{"formula": "gas-phase reaction Te(SiMe3)2 + H2O → Te(SiMe3)(OH) + SiHMe3", "xc": "CCSD(T)//PBE0-D3(BJ)", "remark": "not checked against measurements", "298 K reaction enthalpy [kJ mol⁻¹]": 145.8}
{"formula": "the gas-phase abstraction GeCl4 + H → GeCl3 + HCl", "xc": "r2SCAN-D4//ωB97X-D3(BJ)", "ΔH_r(T = 298 K) [kJ mol⁻¹]": -54.7}
{"formula": "the gas-phase reaction CH3CH(CH3)NCCH2 → CH3CHCH3 + CH2CN", "xc": "ωB97M(2)//PBE0-D3(BJ)", "remark": "not checked against measurements", "ΔH_r(T = 298 K) [kJ mol⁻¹]": 230.4}
{"formula": "gas-phase reaction Pt(MeCp)Me3 + H2O → Pt(MeCp)Me2(OH) + CH4", "xc": "r2SCAN-D4//PBE0-D3(BJ)", "remark": "not checked against measurements", "298 K reaction enthalpy [kJ mol⁻¹]": 14.8}
{"formula": "gas-phase formation of ZrHCl₃ and SiHCl₃ from ZrCl₄ and SiH₂Cl₂ via ligand exchange", "xc": "PW6B95-D3(BJ)//ωB97X-D3(BJ)", "remark": "not checked against measurements", "ΔH_r(T = 298 K) [kJ mol⁻¹]": 107.5}
{"formula": "gas-phase reaction Mg(OtBu)2 → Mg(OH)(OtBu) + Me2C=CH2", "xc": "ωB97M(2)//PBE0-D3(BJ)", "remark": "not checked against measurements", "298 K reaction enthalpy [kJ mol⁻¹]": 61.7}
{"formula": "the gas-phase reaction MoOCl4 + SiF(OSiH3)3 → MoOCl3F + SiCl(OSiH3)3", "case": "second reactant: a molecular model of a fluoride; surface modeled: silica", "xc": "CCSD(T)//ωB97X-D3(BJ)", "remark": "not checked against measurements", "ΔH_r(T = 298 K) [kJ mol⁻¹]": 48.6}
{"formula": "gas-phase reaction MoCp(allyl)(CO)2 + NH3 → Mo(allyl)(NH2)(CO)2 + CpH", "xc": "CCSD(T)//PBE0-D3(BJ)", "remark": "not checked against measurements", "298 K reaction enthalpy [kJ mol⁻¹]": 215.3}